(0001) surface of α-quartz SiO2 bearing 9.7 geminal silanols per nm², band of the bend of OH bonded to Si (the higher in wavenumber of 2 such; one mode per cell) at the reacting site after the step O-H* + SiMe3(NMe2) → O-SiMe3* + HNMe2, 1.4 nm² supercell by PBEsol (remark: not checked against measurements; the product may have lower forms) -> infrared intensity (per cell, field normal to the surface) 3.8 km/mol
otherwise hydrogen-covered silicon (110) face, band of the bend of SiH bonded to three Si (4 modes per cell) at the reacting site after the step Ga(CH3)3(g) → Ga(CH3)2* + CH3* (at two bonded surface atoms (bare Si and bare Si)), 1.3 nm² supercell by PBEsol (remark: not checked against measurements; the product may have lower forms) -> infrared intensity (per cell, field normal to the surface) 2.5 km/mol
a-InGaZnO4 surface at a coverage of 6.9 OH/nm², band of the bend of OH bonded to two Zn (mixed with the bend of OH bonded to Ga; the higher in wavenumber of 2 such; one mode per cell) at the reacting site before the step O-H* + O-SiH3* → (O)2SiH2* + H2 (earlier: SiH3(NiPr2) binds at O-H and loses NiPr2 as HNiPr2), 1.2 nm² supercell by r2SCAN+rVV10 (remark: not checked against measurements; one small patch, and a learned potential made the glass) -> infrared intensity (per cell, field normal to the surface) 5.3 km/mol
clean Ru(0001) surface, band of the in-plane vibration of H bonded to three Ru (the 2nd highest in wavenumber of 3 such; one mode per cell) at the reacting site after the step SiH2Cl* → SiH2* + Cl* (earlier: SiH2Cl2 dissociates at its bond to Cl), 1.0 nm² supercell by rev-vdW-DF2 (remark: not checked against measurements; two H had left the Si atom beforehand, which the equation doesn't show; the product may have lower forms) -> infrared intensity (per cell, field normal to the surface) 0.1 km/mol
OH-covered monoclinic HfO2(-111) (2.3 terminal OH nm⁻², 2.3 bridging OH nm⁻²), band of the O-H stretch of hydrogen-bonded OH bonded to two Hf (one mode per cell) at the reacting site before the step O-H* + AlEt3 → O-AlEt2* + C2H6, 1.3 nm² supercell by PBEsol (remark: not checked against measurements; rough, from few k-points) -> infrared intensity (per cell, summed over both in-plane directions) 2500 km/mol
m-ZrO2(-111) surface without adsorbates, band of the C-H stretch of CH3 bonded to N (the lower in wavenumber of 2 such; one mode per cell) at the reacting site after the step SiMe3(NMe2) → SiMe3* + NMe2*, 1.3 nm² supercell by PBEsol (remark: not checked against measurements; the product may have lower forms) -> infrared intensity (per cell, field normal to the surface) 9.4 km/mol
β-Si3N4(0001) with no adsorbed species, band of the symmetric Si-C stretch of CH3 bonded to Si (one mode per cell) at the reacting site after the step SiMe3(NMe2) → SiMe3* + NMe2*, 1.5 nm² supercell by PBEsol (remark: not checked against measurements; the product may have lower forms; rough, from few k-points) -> infrared intensity (per cell, summed over both in-plane directions) 90 km/mol
bare Ir(111), band of the Ir-H stretch of IrH bonded to 9 Ir (one mode per cell) at the reacting site after the step Pt(MeCp)Me3 → C9H15Pt* + H* (Pt(MeCp)Me3 dissociates at a C-H bond of the ring's methyl), 1.0 nm² cell by PBEsol (remark: not checked against measurements; the product may have lower forms) -> infrared intensity (per cell, field normal to the surface) 0.4 km/mol